Calculated properties

crystal, case, functional, remark, net charge of the adsorbed species by Bader partitioning [e], work function change upon adsorption [eV]
"EtSH adsorbed on Mo(110), with half a layer of O in threefold hollows (2×1)", "coverage 0.89 × 10¹⁴ cm⁻², molecular state", r²SCAN+rVV10, "at best metastable, as a reacted form is lower in r2SCAN+rVV10", 0.04, -1.12